We ran vdW-DF3-opt2 on the (10-11) AlB2-type scandium diboride surface (17.1 Å thick layer) and found that its work function is 4.02 eV. Experiment gives ScB2 (P6/mmm) a work function of 2.8 eV (Richardson value, stabilized emission, thermionic emission).
When the (110) RhCo4Ga5 surface (P4/mmm) (4.1 Å thick layer) is calculated with PBEsol, the work function is 4.81 eV.
When the (110) Sc4RhPd3 surface (P4/mmm) (4.5 Å thick layer) is calculated with LDA, the work function is 3.25 eV.
When the (110) WRu2Zn surface (P4/mmm) (8.6 Å thick layer) is calculated with HISS, the work function is 5.01 eV.